Simulation summary

Task: estimate the HSE06 result for Li on Hf's site in monoclinic HfO2 in P21/c (net spin 1 μB at charge -2 and 0 μB at charge -3) (remark: one charge is never the lowest (negative U); from an extrapolated curve; such barriers missed their lab check, and real ones can be far lower).
Answer: electron capture barrier from Marcus theory (initial charge state -2) 1.62 eV

Task: estimate the r²SCAN result for a Zn atom (bonded to 5 O; to 4 O without the defect; 3.61 Å from the defect) at an O vacancy (charge 0; the missing O was bonded to 2 In and 1 Ga; nearest metals Ga at 1.1 Å, In at 2.0 Å, In at 3.0 Å, Zn at 3.2 Å and In at 3.6 Å) in amorphous InGaZnO₄ generated with a cooling rate of 270 K/ps (remark: not checked against measurements; a learned potential made the glass; includes a lasting rearrangement of the glass; with the core hole its sign may differ).
Answer: Zn 1s BE shift (initial state only) vs. mean Zn BE of the defect-free film 0.04 eV and initial-state Zn 1s core-level binding energy shift relative to the same atom in the defect-free structure -0.30 eV

Task: estimate the r2SCAN+rVV10 result for the reaction Mo(CO)6 → Mo(CO)5* + CO on Cl-terminated α-cristobalite SiO₂(101) (4.9 Cl/nm²) (cell footprint 1.63 nm²).
Answer: Mo–Cl bond length of the newly formed bond in the product 2.69 angstrom

Q: What does r²SCAN give for an O atom (neighbours Ga at 1.80 Å (which has 4 O), Ga at 1.82 Å (3 O); 2.83 Å from the defect) at an O vacancy (charge +1; the missing O was bonded to 2 In and 2 Ga; nearest metals Ga at 1.7 Å, In at 2.0 Å, In at 2.4 Å, Ga at 2.5 Å and Ga at 3.4 Å) in amorphous In-Ga oxide (In:Ga = 1:2) (remark: not checked against measurements; a learned potential made the glass; this form is never the stable one in HSE06)?
A: The oxygen-17 isotropic hyperfine coupling (HFC) is -19.7 MHz, the ¹⁷O HFC tensor principal value of least magnitude is -4.7 MHz, the ¹⁷O hyperfine coupling Ayy (intermediate-magnitude principal value) is -5.1 MHz and the largest-magnitude principal value of the ¹⁷O hyperfine tensor is -49.5 MHz.

Q: What does r2SCAN+rVV10//rev-vdW-DF2 give for conversion of the ring species cyclo[C(CH₂CH₃)(O)CHCHCHCH]* to cyclo[C(CH₂CH₃)(O)CCHCHCH]* with release of H* onto Ru(10-15) (remark: not checked against measurements)?
A: The ΔrE for separately adsorbed species is -0.19 eV.

Q: What does ωB97M-V//ωB97X-D3(BJ) give for the gas-phase reaction Ru(C2H5)Cp(CO) + Si(OOH)(OSiH3)3 → RuH(OOSi(OSiH3)3)(C2H5)Cp(CO) (second reactant: a molecular model of a hydroperoxide; surface modeled: silica)?
A: The Eckart tunneling coefficient of the highest-lying transition state at 100 °C is 2.2, the Eckart tunneling coefficient of the highest-lying transition state at 200 °C is 1.6, the Eckart tunneling coefficient of the highest-lying transition state at 300 °C is 1.4 and the Eckart tunneling coefficient of the highest-lying transition state at 400 °C is 1.3.

Task: estimate the rev-vdW-DF2 result for TaCl₅/W(110), clean surface (associative (non-dissociative) adsorption at 0.88 nm⁻²) (remark: the same calculation in r2SCAN+rVV10 missed its lab check; partly dissociated, with a bond stretched by over 18%; at best metastable, as a reacted form is lower in r2SCAN+rVV10).
Answer: energy of adsorption, negative when adsorption is favorable -3.92 eV

Q: What does r2SCAN-D4//PBE0-D3(BJ) give for the gas-phase reaction SnH3(iBu) → SnH2 + isobutane (remark: not checked against measurements)?
A: The single-step enthalpy barrier at 298 K is 201.4 kJ/mol.

Q: What does rev-vdW-DF2//r2SCAN+rVV10 give for the reaction O-H* + SiMe3Cl → O-SiMe3* + HCl (first ligand exchange) on hydroxylated α-Al₂O₃(0001) with 15.3 bridging OH/nm² (cell cross-section 1.37 nm² parallel to the surface) (remark: r2SCAN+rVV10 missed its lab check on barriers; a lower path may exist)?
A: The Ea (relative to the adsorbed state) is 1.69 eV, the relative energy of the transition state (zero = separated reactants) is 1.23 eV and the overall energy barrier including desorption (largest rise from any state to a later one) is 1.69 eV.

Q: What does r2SCAN-D4//ωB97X-D3(BJ) give for the gas-phase dissociative ionization e⁻ + Si(OH)(OEt)3 → Si(OH)(OEt)2⁺ + OEt + 2 e⁻ (remark: not checked against measurements; a structure keeps a stray imaginary mode)?
A: The minimum energy thermochemically required for the reaction at 0 K is 11.11 eV.

Q: What does RPBE//rev-vdW-DF2 give for the reaction Al(CH3)3Br* → Al(CH3)3* + Br* on Al-terminated Al3Ta(110) (remark: this method puts whole depositions too far uphill)?
A: The ΔrE for separately adsorbed species is -0.21 eV.

Q: What does r2SCAN+rVV10 give for a freestanding (101)-oriented tetragonal Hf₀.₅Zr₀.₅O₂ (P42/nmc) thin film with a thickness of 5 cation layers (3.6 x 3.6 x 5.2 Å reference cell for hkl, interleaved Hf and Zr planes, top and bottom surfaces each with 1 H₂O adsorbed per 45 Å² cell) (remark: not checked against measurements)?
A: The surface stress σs parallel to the 7.16 Å side of the cell (+ tensile, − compressive) is 2.01 N/m, the τ⊥ (surface stress normal to the 7.16 Å cell edge, tension positive) is 3.36 N/m and the magnitude of the surface shear stress along the 7.16 Å cell edge is 0.18 N/m.

Task: estimate the PBE0-D3(BJ)//ωB97X-D3(BJ) result for the gas-phase dissociative ionization e⁻ + tBuCl → tBu + Cl⁺ + 2 e⁻ (parent molecule: tert-butyl chloride).
Answer: minimum energy thermochemically required for the reaction at 0 K 16.44 eV

Task: estimate the r2SCAN+rVV10 result for AlMeCl2 adsorbed on bare Si(100), with buckled dimers (p(2×2)) (associative (non-dissociative) adsorption at 0.85 nm⁻²) (remark: at best metastable, as a reacted form is lower in r2SCAN+rVV10).
Answer: shortest Al-Si bond length between adsorbate and surface 2.43 angstrom, shortest Cl-Si bond length between adsorbate and surface 2.31 angstrom, largest adsorption-induced change in Al-Cl bond length 0.285 angstrom, largest adsorption-induced change in Al-C bond length 0.010 angstrom and largest adsorption-induced change in C-H bond length 0.002 angstrom

Q: What does rev-vdW-DF2 give for the reaction Si3H8* → SiH3SiH2* + SiH3* on Si-terminated C54-TiSi2(111) precovered with 10.3 Cl per nm² (1.36 nm² of surface per periodic cell) (remark: not checked against measurements; the surface itself rearranges; the layer rearranges into a lower form than its reference; an adsorbed state may be short-lived; it may split as it lands; the layer rearranges into a higher form than its reference, and a lower one may exist; the layer has a lower arrangement that the search missed; may include a further rebuilding of the surface)?
A: The ΔrE for separately adsorbed species is 0.20 eV.

Q: What does r²SCAN give for C on O's site next to Sn on Ga's site in beta-Ga2O3 in C2/m (charge +1, at a 3-fold site of O and a 6-fold site of Ga, Cs symmetry, local vibrational mode: the only one, mainly a stretch of Sn-C) (remark: may lie within the host's longitudinal optical band)?
A: The KE(defect C)/KE(mode) is 0.89.

Task: estimate the rev-vdW-DF2 result for the dissociation of adsorbed Rh(CH₂CHCH₂)₃ into adsorbed Rh(CH₂CHCH₂)₂(CH₂CHCH) and H on NH-precovered Rh(111) (5.7 NH per nm²) (1.57 nm² of surface per periodic cell) (remark: this method missed its lab check on clean surfaces' barriers; the barrier may be too low, as DFT didn't follow the whole path; DFT didn't follow the whole path).
Answer: activation barrier relative to the adsorbed reactant 0.92 eV

Task: estimate the LAK on r2SCAN geometries result for a Ga atom (bonded to 5 O; 3.53 Å from the defect) at an O vacancy (charge 0; the missing O was bonded to 3 Ga; nearest metals Ga at 1.5 Å, Ga at 1.9 Å, Ga at 2.5 Å, Ga at 3.1 Å and Ga at 3.5 Å) in amorphous gallium zinc oxide with an atomic Ga:Zn ratio of 5:1 (remark: such values missed their lab check; a learned potential made the glass; the sign means little, as η is near 1).
Answer: gallium-71 quadrupolar coupling C_Q 9.1 MHz

Task: estimate the PBEsol result for anatase TiO2 with 1 Al for Ti and 1 interstitial H in 16 formula units (lowest arrangement found, stress-free, space group P1, the ideal anatase cell's axes a ≤ b, single domain at 0 K and fixed strain) (remark: the same calculation in r2SCAN+rVV10 missed its lab check).
Answer: effective dielectric constant along the b axis over a ±1 MV/cm field range 56.5, field-induced polarization along b at 1 MV/cm 4.91 μC/cm² and stored energy density ∫E dP from 0 to 1 MV/cm along b 2.44 J/cm³

Task: estimate the RPBE//rev-vdW-DF2 result for dissociation of adsorbed SiBrI into SiI* and Br* on Si-terminated t-WSi₂(112) (tetragonal).
Answer: activation barrier relative to the adsorbed reactant 0.29 eV

Task: estimate the HSE06-D3(BJ)//r2SCAN+rVV10 result for the reaction O-H* + PH2(tBu) → O-PH(tBu)* + H2 (PH2(tBu) = (tert-butyl)phosphine) on amorphous Si₂N₂O functionalized with NH₂ at 1.7/nm², OH at 3.4/nm² and NH at 3.4/nm² (cell footprint 1.18 nm²) (remark: not checked against measurements; its edge-sharing tetrahedra may be unusually reactive; one patch of a glass that a learned potential made; the slab has a lower form).
Answer: reaction energy to the fully separated products, referenced to the separated reactants -0.38 eV

Task: estimate the HSE06 result for polar orthorhombic (Pca21) ZrO2 with Si on 6.25% of the cation sites, with the dopants filling adjacent cation planes in turn, normal to the polar phase's b axis (stress-free, Zr30Si2O64 cell) (remark: not checked against measurements).
Answer: VRH bulk modulus 181 GPa and GH 84 GPa

Task: estimate the r2SCAN (VASP) result for Si on Ge's site at the extrinsic stacking fault on (111) in Ge in Fd-3m (charge 0).
Answer: relaxation volume Ω_rel in the bulk-like region distant from the fault -3.3 Å^3

Task: estimate the HSE06 result for SrPdAs in P6₃/mmc (r²SCAN geometry).
Answer: Fermi velocity averaged over the Fermi surface 9.67 ×10⁵ m/s

Task: estimate the LAK + Boltzmann transport with a constant mean free path result for Pd3Tl2Se2 in R-3m (r2SCAN structure) (remark: not checked against measurements).
Answer: relative resistivity change in a transverse magnetic field (orbital effect, averaged over three axes, B times mean free path of 100 T nm) 3.0 %, relative resistivity change in a transverse magnetic field (orbital effect, averaged over three axes, B times mean free path of 1000 T nm) 75 %, ordinary (orbital) longitudinal magnetoresistance averaged over three axes at a field–mean-free-path product of 100 T nm 1.4 % and ordinary (orbital) longitudinal magnetoresistance averaged over three axes at a field–mean-free-path product of 1000 T nm 27 %

Task: estimate the RPBE//rev-vdW-DF2 result for the reaction Al(Me-amd)* → Al* + Me-amd* on Al-terminated θ-CuAl2(001) precovered with 8.2 N per nm² (1.46 nm² cell, Me-amd: N,N'-dimethylacetamidinate) (remark: this method puts whole depositions too far uphill; the surface itself rearranges; the layer rearranges into a higher form than its reference, and a lower one may exist; an adsorbed atom has sunk below the surface; the search may have missed a lower arrangement of the layer; may include a further rebuilding of the surface).
Answer: ΔrE for separately adsorbed species 0.59 eV

Q: What does r²SCAN give for an O atom (bonded to 2 In and 1 Ga; 2.74 Å from the defect) at an O vacancy holding one H (charge +1; as H on metal; the missing O was bonded to 3 Ga; nearest metals Ga at 1.8 Å, Ga at 1.8 Å, Ga at 2.2 Å, Ga at 3.5 Å and Ga at 3.9 Å) in amorphous indium gallium oxide with an atomic In:Ga ratio of 1:5 (remark: such values missed their lab check; a learned potential made the glass)?
A: The ¹⁷O NMR quadrupolar coupling parameter C_Q is 5.75 MHz and the electric field gradient asymmetry parameter is 0.48.

Task: estimate the HISS result for Cl on O's site in amorphous In-Ga-Zn oxide (In:Ga:Zn = 4:2:3) (mean over sites, Fermi level at the conduction band minimum, against ½Cl2 and ½O2) (remark: a learned potential made the glass; not checked against measurements; some of its traps are shallow in r2SCAN, and may ionise in a larger cell).
Answer: E_f (q = -1) 3.47 eV

Q: What does ωB97M-V//ωB97X-D3(BJ) give for dissociative electron attachment to gas-phase CFClBr₂ yielding CClBr₂⁻ + F (remark: not checked against measurements)?
A: The minimum energy thermochemically required for the reaction at 0 K is 2.31 eV.

Q: What does r2SCAN-D4//ωB97X-D3(BJ) give for the gas-phase dissociative ionization e⁻ + AuMe2(PMe3) → AuMe2 + PMe3⁺ + 2 e⁻ (remark: not checked against measurements)?
A: The minimum energy thermochemically required for the reaction at 0 K is 8.69 eV.

Q: What does r²SCAN give for a free-standing 3 nm thick (111) film of Mo in Im-3m (33 atomic layers, 300 K, current along [1-21]) (remark: not checked against measurements)?
A: The ballistic Landauer conductance per unit width at μ − EF = -0.2 eV is 20.5 G₀/nm, the ballistic Landauer conductance per unit width at μ − EF = -0.1 eV is 19.0 G₀/nm, the ballistic Landauer conductance per unit width at μ − EF = +0.1 eV is 19.9 G₀/nm and the ballistic Landauer conductance per unit width at μ − EF = +0.2 eV is 20.8 G₀/nm.

Q: What does ωB97M-V//ωB97X-D3(BJ) give for gaseous GaHPh (name: hydrido(phenyl)gallium) (remark: not checked against measurements)?
A: The adiabatic IP is 6.24 eV.